Calculated properties

* a-Y2Si2O7, reaction Si-O + H2O → Si-OH + H-O of one molecule with one Si-O bond, at one 1.64 Å bond picked as typical, with the attacked Si bonded to 4 O, and the leaving O to 1 Si and 2 Y at angles of 97° and 124° to the bond, with the molecule beside it, before it reacts: r2SCAN+rVV10 (remark: a learned potential made the glass; other bonds change too) Bader charge of the attacked Si 3.22 e, Bader charge of the leaving O -1.54 e, Bader charge of the molecule's O -1.34 e, Bader charge of the transferred H 0.67 e
* OH,H-co-terminated Si(100)-(2×1), one OH and one H per dimer, with same-side placement of every OH in the row, etch step (*Si)2(*SiH)Si(OH) + HCl(g) → (*Si)(*SiH)SiCl(OH) + *SiH (HCl breaking the Si-Si back bond), surface unit cell of 1.18 nm²: ωB97M-V//r2SCAN+rVV10 (remark: r2SCAN+rVV10 missed its lab check on barriers; a lower path may exist) activation barrier (from the adsorbed state) 2.29 eV, transition-state energy (relative to the separated reactants) 1.83 eV, reverse barrier 2.39 eV
* amorphous InGaZnO4 with a low mass density of 4.75 g cm⁻³, O atom (neighbours Ga at 1.91 Å (which has 3 O), Zn at 1.95 Å (3 O), Zn at 1.97 Å (4 O), In at 2.35 Å (5 O); 2.85 Å from the defect) at an O vacancy (charge +1; the missing O was bonded to 1 In, 2 Ga and 1 Zn; nearest metals Ga at 1.9 Å, Ga at 2.1 Å, In at 2.3 Å, Zn at 2.5 Å and Ga at 2.9 Å): HSE06 on r2SCAN geometries (remark: not checked against measurements; a learned potential made the glass; this form is never the stable one in HSE06) isotropic ¹⁷O hyperfine coupling -105 MHz, principal ¹⁷O hyperfine value (smallest in size) -96.0 MHz, principal ¹⁷O hyperfine value (middle in size) -97.0 MHz, principal ¹⁷O hyperfine value (largest in size) -120 MHz
* the gas-phase dissociation MgF(OH) → Mg(OH) + F: PBE0-D3(BJ)//ωB97X-D3(BJ) (remark: not checked against measurements) bond dissociation energy at 0 K 5.78 eV
* TiN(111), with a full layer of O in the places of the next N, after adsorbing 12.9 Cl per nm², removal of one surface atom as TiCl3(g), surface unit cell of 0.93 nm²: RPBE//r2SCAN+rVV10 (remark: not checked against measurements; a rebuilt layer, which a real surface needn't reach; an upper bound) removal energy (at the easiest site found, with any ligands taken from the surface) 1.64 eV
* gas-phase reaction [InPh3]2 → 2 InPh3: a collision-limit estimate on ωB97M-V//PBE0-D3(BJ) (remark: not checked against measurements) log10 of an upper bound on the high-pressure rate constant in s⁻¹ (200 °C) 8.4, log10 of an upper bound on the high-pressure rate constant in s⁻¹ (300 °C) 10.4, log10 of an upper bound on the high-pressure rate constant in s⁻¹ (400 °C) 11.8
* 4H-silicon carbide [P63mc, no. 186], interstitial P atom (P_i), 4H, q = +1, n_def = 1×10²⁰ cm⁻³, without phonon-carrier scattering, isotropic average: r2SCAN + T-matrix and Boltzmann transport (remark: this method missed its lab check on dopants that give free carriers; the defect's scattering is probably a little low) lattice thermal conductivity at 300 K (free paths limited by boundaries to 20 nm) 22.0 W/(m K), lattice thermal conductivity at 300 K (free paths limited by boundaries to 100 nm) 42.2 W/(m K), lattice thermal conductivity at 300 K (free paths limited by boundaries to 1000 nm) 71.2 W/(m K)
* hydroxyl-covered monoclinic HfO2(001) with a bridging OH density of 7.6 × 10¹⁴ cm⁻², surface Hf atom (bonded to 6 O; 1.2 Å below the surface's top heavy atom; one of 4 alike): r2SCAN ΔSCF on r2SCAN+rVV10 geometries (remark: its lab check passed, but had no case like this; its calibration, in a metal, may not carry over; less sure for a transition metal in a compound) core-level Hf 4f7/2 binding energy (from the vacuum level, calibrated to one measured line) 21.38 eV
* dissociation of adsorbed AlF2I into adsorbed AlF2 and I on the Al/Ir-terminated IrAl(110) surface: harmonic transition-state theory on rev-vdW-DF2 (remark: this method missed its lab check on barriers; DFT didn't follow the whole path) log10 of the backward rate constant in s⁻¹ (300 °C, per site at unit coverages) 8.6, log10 of the reaction probability per collision from the gas (300 °C) 0.0
* free-standing (100) slab of tetragonal (P42/nmc) ZrO2 with 8 cation layers, orientation referred to a 3.6 Å × 3.6 Å × 5.2 Å cell, in-plane strain εxx = εyy = -3%, uncovered faces: r2SCAN+rVV10 (remark: this method missed its lab check; the film left that phase as it relaxed, and what it became depends on the search) change from the bulk in the spacing between cation layers 1 and 2 (counted from the surface, mean of both faces) -9.4 %, change from the bulk in the spacing between cation layers 2 and 3 (counted from the surface, mean of both faces) 9.8 %, change from the bulk in the spacing between cation layers 3 and 4 (counted from the surface, mean of both faces) 9.3 %, change from the bulk in the spacing between cation layers 4 and 5 (counted from the surface, mean of both faces) 6.1 %
* amorphous multicomponent oxide with In, Ga and Zn cations in a mole ratio of 1:2:1, In atom (bonded to 5 O at 2.06 to 2.16 Å), no defects, quench #2: r2SCAN with semicore states (remark: such values missed their lab check, which had only other elements; a learned potential made the glass) quadrupole coupling C_Q of ¹¹⁵In 172 MHz
* a-TiO2 with a surface OH coverage of 4.1 per nm², reaction O-H* + Mo(PhEt)2 → O-Mo(PhEt)(PhEt·H)* (Mo(PhEt)2 = bis(ethylbenzene)molybdenum), 1.46 nm² surface unit cell: rev-vdW-DF2//r2SCAN+rVV10 (remark: r2SCAN+rVV10 missed its lab check on barriers; a lower path may exist; a spin crossing wasn't calculated; a structure isn't fully relaxed; its electronic state is in doubt; one patch of a glass that a learned potential made; the path was followed in a higher electronic state) transition-state energy (relative to the separated reactants) -0.05 eV